Calculated properties

Formula & Symmetry & System & Theory & Result \\
\hline
FeCoPdNi & Pmmm & Ag at the Fe position (Ag_{Fe}), 12.5% Ag & DFT (PBEsol) & lattice parameter a 3.572 Å; b-axis lattice constant 3.614 Å; c-axis lattice parameter 3.699 Å; average distance from the impurity site to the 12 nearest atoms 2.634 Å; relative change in volume per atom 1.501 % \\
InGa2Sb3 & Imm2 & (100)-oriented surface, 4.4 Å film & HSE06 hybrid DFT & ionization potential (IP) 5.20 eV \\
caesium lead bromide & I4/mcm & (100)-oriented surface, 8.3 Å film & DFT-LDA & electron affinity (EA) 4.00 eV \\
GeBiSbTe4 & R3m & - & r2SCAN+rVV10 & effective mass of electrons 0.16 m_0 \\